First-principles data

We ran HSE06 hybrid DFT on Sr$_2$IrSnN$_2$ in No. 47 (remark: doubtful: it includes the strain energy of another functional's geometry) and found that its ΔE$_f$ is -0.4 eV per atom. We ran PET-OMAD-S (machine-learned potential) on C3Si5Ge8 in R3m and found that its ΔE$_f$ is 0.4 eV per atom. We ran r2SCAN+D3(BJ) on ReVS3Se in P3m1 (remark: doubtful: a missing or small moment may come from starting with too little spin, or none) and found that its ΔE$_f$ is -0.7 eV per atom. When Pb2FeNbO6 in P4/mmm is calculated with r2SCAN+rVV10, the ΔE$_f$ is -2.0 eV per atom.